HfWTi₂O₈ (space group Pmm2) ((001) plane strained biaxially by +0.75%) was studied in PET-MAD-S 1.6 (machine-learned potential) (remark: doubtful: it relaxed to a cell whose proportions differ from the given one's by over 8%), where its ΔE vs. the undeformed cell equals 0.174 meV atom⁻¹ and its average in-plane stress (tensile positive) equals 0.610 GPa.